otherwise H-saturated Si(110) surface, band of the Si-H stretch of SiH bonded to three Si (2 modes per cell) at the reacting site after the step Cl* + H* → HCl(g) (at two bonded surface atoms (Si-Cl and Si-H)), A_cell = 1.3 nm² | rev-vdW-DF2 (remark: the product may have lower forms) | mean length of the stretching bonds 1.509 Å
(101) surface of α-cristobalite SiO₂ with 4.9 Q³ silanols/nm², band of the O-H stretch of OH bonded to Si (2 modes per cell) at the reacting site before the step O-H* + SiMe2(NMe2)2 → O-SiMe2(NMe2)* + HNMe2, A_cell = 1.6 nm² | DFT-PBEsol | mean length of the stretching bonds 0.979 Å